Calculated properties

With ωB97M-V//ωB97X-D3(BJ), we obtain for the gas-phase dissociative ionization e⁻ + CoF(iPr-amd) → CoF⁺ + iPr-amd + 2 e⁻ (iPr-amd: N,N'-diisopropylacetamidinato) (remark: not checked against measurements) a thermochemical reaction threshold ΔE(0 K) of 12.74 eV.